Simulation summary

| Crystal | Symmetry | Theory | Shear modulus [GPa] | Elastic modulus [GPa] |
|---|---|---|---|---|
| Fe4Zn5 | I4/mmm | r2SCAN | 50 | 132 |
| double perovskite Ca2FeIrO6 | - | r2SCAN | 78 | 203 |
| RbIn3O5 | Pnma | r2SCAN | 35 | 93 |
| MgB2O4 | C2/c, no. 15 | LDA | 108 | 269 |
| Pd3Se2 | R32, no. 155 | r²SCAN+rVV10 | 33 | 90 |
| TiMo6Ru | P4/mmm, no. 123 | r2SCAN | 92 | 245 |
| Ta3O7F | Cmm2, no. 35 | r2SCAN | 113 | 292 |
| BaLa4Ti4O15 | P3c1, no. 158 | r2SCAN | 75 | 193 |